Simulation summary

compound  symmetry  case  method  result
hcp Fe  -  2p core orbital of iron, reference: LaFePO, in space group 129  r²SCAN  binding energy from the Fermi level 707.12 eV; binding energy shift 0.32 eV; initial state part of the shift 0.21 eV; screening part of the shift 0.11 eV
B2 CoAl  Pm3̄m  2p core orbital of cobalt, reference: CoTe2, in space group 164  r²SCAN  binding energy from the Fermi level 778.29 eV; binding energy shift 0.23 eV; initial state part of the shift 0.34 eV; screening part of the shift -0.11 eV
C12A7 electride (Ca₆Al₇O₁₆)  -  2p3/2 core orbital of aluminum  HSE06  binding energy from the Fermi level 75.04 eV
Cu₂TiTe₃  C2/m  2p core orbital of copper, reference: copper, in space group 225  r²SCAN  binding energy from the Fermi level 933.10 eV; binding energy shift 0.40 eV; initial state part of the shift -0.10 eV; screening part of the shift 0.50 eV
Sc₂Nb₃Ge₄  Pnma  3d core orbital of niobium, reference: niobium, in space group 229  r²SCAN  binding energy from the Fermi level 202.93 eV; binding energy shift 0.63 eV; initial state part of the shift 0.65 eV; screening part of the shift -0.02 eV
HfTe₅  Cmcm  3d core orbital of tellurium, reference: NiTe2, in space group 164  r²SCAN  binding energy from the Fermi level 572.92 eV; binding energy shift 0.30 eV; initial state part of the shift -0.01 eV; screening part of the shift 0.32 eV
CaFe₂Si₂  I4/mmm  2p3/2 core orbital of calcium  HSE06  binding energy from the Fermi level 344.13 eV
MoAl12  Im-3  Mo 3d5/2 core level  HSE06  binding energy from the Fermi level 225.63 eV
Y₅Co₅Ga  Cmcm  2p core orbital of gallium, reference: gallium, in space group 64  r²SCAN  binding energy from the Fermi level 1115.67 eV; binding energy shift -0.73 eV; initial state part of the shift -0.63 eV; screening part of the shift -0.10 eV
Ir₂B₃  P6₃/mmc  1s core orbital of boron, reference: ZrB2, in space group 191  r²SCAN  binding energy from the Fermi level 189.18 eV; binding energy shift 1.28 eV; initial state part of the shift 1.51 eV; screening part of the shift -0.24 eV
Pt2In3  P-3m1  Pt 4f7/2 core level  HSE06  binding energy from the Fermi level 70.70 eV
Sr₄Nb₃VO₁₂  Im3̄m  2p core orbital of vanadium, reference: vanadium, in space group 229  r²SCAN  binding energy from the Fermi level 512.86 eV; binding energy shift 0.76 eV; initial state part of the shift 0.25 eV; screening part of the shift 0.52 eV
Cu₂Al₃  P3̄m1  2p3/2 core orbital of copper  HSE06  binding energy from the Fermi level 932.16 eV
eta′-Cu₆Sn₅  -  3d core orbital of tin, reference: white tin, in space group 141  r²SCAN  binding energy from the Fermi level 485.06 eV; binding energy shift 0.16 eV; initial state part of the shift 0.08 eV; screening part of the shift 0.08 eV
B11 TiAg  P4/nmm  2p core orbital of titanium, reference: titanium, in space group 194  r²SCAN  binding energy from the Fermi level 453.96 eV; binding energy shift 0.16 eV; initial state part of the shift 0.12 eV; screening part of the shift 0.04 eV
Ti3Se4  C2/m  Ti 2p core level, reference: titanium, in space group 194  r²SCAN  binding energy from the Fermi level 453.41 eV; binding energy shift -0.39 eV; initial state part of the shift 0.72 eV; screening part of the shift -1.11 eV
zinc-blende HgSe  F-43m  Hg 4f core level, reference: mercury, in space group 166  r²SCAN  binding energy from the Fermi level 99.43 eV; binding energy shift -0.47 eV; initial state part of the shift -0.75 eV; screening part of the shift 0.28 eV
SrRuO3  Pnma  Sr 3d core level, reference: strontium, in space group 225  r²SCAN  binding energy from the Fermi level 132.45 eV; binding energy shift -1.75 eV; initial state part of the shift -2.90 eV; screening part of the shift 1.15 eV
ZrSn₂  Fddd  3d core orbital of tin, reference: white tin, in space group 141  r²SCAN  binding energy from the Fermi level 484.79 eV; binding energy shift -0.11 eV; initial state part of the shift -0.24 eV; screening part of the shift 0.13 eV
Y3WB7  Cmcm  W 4f core level, reference: tungsten, in space group 229  r²SCAN  binding energy from the Fermi level 31.12 eV; binding energy shift -0.28 eV; initial state part of the shift -0.13 eV; screening part of the shift -0.15 eV
A15 Mo₃Si  -  3d5/2 core orbital of molybdenum  HSE06  binding energy from the Fermi level 226.77 eV
ScMn₂Ga₅  I4/mmm  2p core orbital of scandium, reference: scandium, in space group 194  r²SCAN  binding energy from the Fermi level 398.26 eV; binding energy shift -0.04 eV; initial state part of the shift -0.27 eV; screening part of the shift 0.24 eV
chalcopyrite CdSnAs2  I-42d  Sn 3d core level, reference: white tin, in space group 141  r²SCAN  binding energy from the Fermi level 485.48 eV; binding energy shift 0.58 eV; initial state part of the shift 0.16 eV; screening part of the shift 0.42 eV
Hf₃Cu₄Si₂  P6̄2m  4f core orbital of hafnium, reference: hafnium, in space group 194  r²SCAN  binding energy from the Fermi level 14.48 eV; binding energy shift 0.28 eV; initial state part of the shift 0.20 eV; screening part of the shift 0.08 eV
YCuSi  P6₃/mmc  2p3/2 core orbital of copper  HSE06  binding energy from the Fermi level 931.01 eV
nickelphosphide (Ni₃P)  -  2p core orbital of phosphorus, reference: CoP, in space group 62  r²SCAN  binding energy from the Fermi level 129.52 eV; binding energy shift 0.02 eV; initial state part of the shift -0.21 eV; screening part of the shift 0.23 eV
D022 NbPd₃  I4/mmm  3d core orbital of niobium, reference: niobium, in space group 229  r²SCAN  binding energy from the Fermi level 204.09 eV; binding energy shift 1.79 eV; initial state part of the shift 2.05 eV; screening part of the shift -0.26 eV
La2MgNi2  P4/mbm  Mg 2p3/2 core level  HSE06  binding energy from the Fermi level 49.03 eV
Cr₃B₄  Immm  1s core orbital of boron, reference: ZrB2, in space group 191  r²SCAN  binding energy from the Fermi level 187.57 eV; binding energy shift -0.33 eV; initial state part of the shift -0.21 eV; screening part of the shift -0.12 eV
Zr2Si  I4/mcm  Zr 3d5/2 core level  HSE06  binding energy from the Fermi level 177.57 eV
CoPd₂Te₂  Ibam  2p core orbital of cobalt, reference: CoTe2, in space group 164  r²SCAN  binding energy from the Fermi level 778.05 eV; binding energy shift -0.01 eV; initial state part of the shift 0.22 eV; screening part of the shift -0.22 eV
ScHf₃N  Pmn2₁  4f core orbital of hafnium, reference: hafnium, in space group 194  r²SCAN  binding energy from the Fermi level 13.95 eV; binding energy shift -0.25 eV; initial state part of the shift -0.33 eV; screening part of the shift 0.08 eV